Computed values

monoclinic CuAl$_6$ [C2/m, monoclinic], neutral Cu-on-Al antisite (site 3 of 3), periodic cell with 35 atoms
functional: PBEsol
average outward displacement of the defect's nearest neighbors: -0.043 Å
largest atomic shift in the host crystal: 0.154 Å

monoclinic InScAl$_2$O$_6$ [P2$_1$/c, monoclinic], (010) facet, thickness t = 7.7 Å
functional: r²SCAN+rVV10
surface formation energy: 1.51 J/m^2

triclinic Al$_5$InGa$_2$P$_6$As$_2$ [P1, triclinic]
functional: r²SCAN+rVV10
remark: doubtful: it includes the strain energy of another functional's geometry
excess enthalpy over a mechanical mixture of Cm In$_3$GaP$_3$As and Cm Al$_3$GaP$_3$As: 5.908 meV atom⁻¹

trigonal PtPBr [P3m1, trigonal], 2D sheet, 1-layer
functional: LDA
remark: doubtful
E$_{vac}$ − E$_{VBM}$: 6.04 eV

rhombohedral Al$_5$P$_3$As$_2$ [R3m, rhombohedral], (11-20) facet, thickness t = 7.9 Å
functional: PBE+D3(BJ)
calculated minimum direct energy gap: 1.502 eV

rhombohedral In$_2$SeS [R3m, rhombohedral], 2D sheet, number of layers: 2
functional: HSE06@PBE
calculated band gap: 1.80 eV

monoclinic zirconium titanate [C2/m, monoclinic], substitutional Nb impurity at the Ti site, substitution level 1/6
functional: r²SCAN+rVV10
net spin magnetization integrated over the cell: 1 Bohr magnetons
largest single-site spin moment (m$_{max}$): 0.241 Bohr magnetons

hexagonal CoAg [P-6m2, hexagonal], (11-20) facet, thickness t = 5.4 Å
functional: PBE
net magnetization: 0.89 μ_B/atom